Crystal & Theory & Breaking Mo-C bond distance at the TS [Å] & Absolute value of the transition-state imaginary frequency, frozen slab [cm^-1] & net Bader charge of the adsorbate at the transition state [e] & ZPVE correction to the forward barrier height [eV] \\
\hline
dissociation step Mo(C$_6$H$_6$)$_2$(NH$_3$)(ad) → Mo(C$_6$H$_6$)(NH$_3$)(ad) + C$_6$H$_6$(ad) on β-Mo$_2$N(001) with mixed Mo/N termination & rev-vdW-DF2 & 3.22 & 21 & -1.23 & -0.04 \\
decomposition of adsorbed Mo(CH$_2$CHCH$_2$)(CO)$_2$ to adsorbed Mo(CH$_2$CHCH$_2$)(CO) and adsorbed CO on the Mo(111) surface & rev-vdW-DF2 & 2.76 & 55 & -2.25 & -0.01 \\